First-principles data

harmonic transition-state theory on RPBE//rev-vdW-DF2 predicts that the reaction Mo(CH2CHCH2)Cp(CO)2* → Mo(CH2CHCH2)Cp(CO)* + CO* on Mo(321) precovered with 1.8 CH2CHCH2 per nm² (periodic surface cell of 1.67 square nanometres) (remark: the layer rearranges into a higher form than its reference, and a lower one may exist; the search may have missed a lower arrangement of the layer; may be too fast, as any rise to the separated fragments isn't counted) has a log10 γ (reaction probability per gas-phase collision with the surface, no blocking by the layer, 300 °C) of 0.0.
harmonic transition-state theory on RPBE//rev-vdW-DF2 predicts that the reaction Ru(dmpd)2* → Ru(dmpd)* + dmpd* on Ru(0001) precovered with 5.0 H per nm² (1.59 nm² cell, dmpd: 2,4-dimethylpentadienyl) (remark: the barrier may be far too high, as the path may not begin at the reactant's lowest pose; the search may have missed a lower arrangement of the layer; any barrier to entering the layer is left out; DFT didn't follow the whole path; the saddle is mainly another motion than the bond's breaking; may be too fast, as any rise to the separated fragments isn't counted) has a log10 γ (reaction probability per gas-phase collision with the surface, no blocking by the layer, 300 °C) of -23.3.
harmonic transition-state theory on optB88-vdW//rev-vdW-DF2 gives the reaction Rh(C2H4)2(acac)* → Rh(C2H4)2* + acac* on Rh(211) precovered with 5.6 Al per nm² (1.78 nm² cell, acac: acetylacetonate) (remark: the same calculation in rev-vdW-DF2 missed its lab check on clean surfaces' barriers; may be too fast, as any rise to the separated fragments isn't counted) a base-10 logarithm of the reactive sticking coefficient at 300 °C of 0.0.